With LDA, we obtain for ordered Sn0.1Si0.9 in I-4, No. 82 an atomic volume of 20.8 Å^3/atom.
Calculations on In2Al2NSb3 in P3m1, No. 156 with r2SCAN yield an atomic volume of 27.1 Å^3/atom.
Calculations on Cd2NF in I41/amd with r2SCAN yield an atomic volume of 14.6 Å^3/atom.
Calculations on LaAg2InO4 in P-3m1 with HSE06 yield an atomic volume of 17.2 Å^3/atom.